Calculated properties

When S substituting for Mo at the coincidence interface of tetragonal MoSi2(110) with bcc Ta(110) (A = 1.06 nm² per solute, coincidence lattice of 3:7 surface meshes, azimuthal rotation 24.7°, Ta strained by 1.4% and -3.1%) is calculated with RPBE (remark: the same calculation in r2SCAN missed its lab check; an idealized interface, with no sites tried inside the Ta; the conductor would break within itself first), the change in Griffith work of interfacial separation per solute atom (Rice-Wang, negative if embrittling), solute on the MoSi2 fracture surface is -3.39 eV.
When H solute at the (11-21)[1-100] symmetrical tilt grain boundary in hcp Ru (solute coverage of one atom per 0.84 nm²) is calculated with RPBE (remark: only its sign in r2SCAN was checked against measurements), the Rice-Wang change in work of separation per solute atom, solute at its most stable site on either fracture surface (negative if embrittling) is -0.94 eV.
We ran RPBE on tetragonal-phase WSi2(110) / TiN(111) (Ti-terminated) coincidence interface containing interstitial C (interfacial solute density of one atom per 0.71 nm², 4:9 surface cells in coincidence at 0.2°, TiN side strained by 1.2% and 0.4%) (remark: the same calculation in r2SCAN missed its lab check; an idealized interface, with no sites tried inside the TiN; the conductor would break within itself first) and found that its change in Griffith work of interfacial separation per solute atom (Rice-Wang, negative if embrittling), solute on the WSi2 fracture surface is -0.89 eV.
We ran RPBE on O at the Cu/TaN coincidence phase boundary, (111) plane of Cu against the Ta-terminated (0001) plane of WC-type TaN (interfacial solute density of one atom per 0.66 nm², 4:3 surface cells in coincidence at 30°, TaN side strained by -0.6% and -0.6%) (remark: the same calculation in r2SCAN missed its lab check; an idealized interface, with no sites tried inside the TaN; the conductor would break within itself first) and found that its change in Griffith work of interfacial separation per solute atom (Rice-Wang, negative if embrittling), solute on the TaN fracture surface is -2.83 eV.
We ran RPBE on C at the Cu(111)/N-terminated wurtzite AlN(000-1) coincidence interface (interfacial solute density of one atom per 0.72 nm², 13:9 surface cells in coincidence at 13.9°, AlN side strained by -2.2% and -2.2%) (remark: the same calculation in r2SCAN missed its lab check; an idealized interface, with no sites tried inside the AlN; the conductor would break within itself first; the fracture surfaces are metastable) and found that its change in ideal work of separation per segregant atom, Rice-Wang thermodynamic model, segregant on the Cu fracture surface (negative if embrittling) is -0.57 eV.
When In at the Σ5 symmetric tilt grain boundary with [001] tilt axis and (310) GB plane in bcc Mo (solute coverage of one atom per 0.78 nm²) is calculated with PBEsol (remark: only its sign in r2SCAN was checked against measurements), the Rice-Wang change in work of separation per solute atom, solute at its most stable site on either fracture surface (negative if embrittling) is -2.17 eV.
When Rh (fcc) sigma-3 (112)[1-10] symmetric tilt grain boundary containing S (solute coverage of one atom per 0.71 nm²) is calculated with RPBE (remark: only its sign in r2SCAN was checked against measurements), the Rice-Wang change in work of separation per solute atom, solute at its most stable site on either fracture surface (negative if embrittling) is -2.26 eV.
We ran PBEsol on Cu substituting for Ru at the coincidence interface of RuAl(110) with N-terminated TiN(111) (one solute atom per 1.64 nm², matched at 13:21 surface cells, rotated by 11.3°, TiN strained by 1.7% and -1.2%) (remark: the same calculation in r2SCAN missed its lab check; an idealized interface, with no sites tried inside the TiN) and found that its change in Griffith work of interfacial separation per solute atom (Rice-Wang, negative if embrittling), solute on the RuAl fracture surface is -0.14 eV.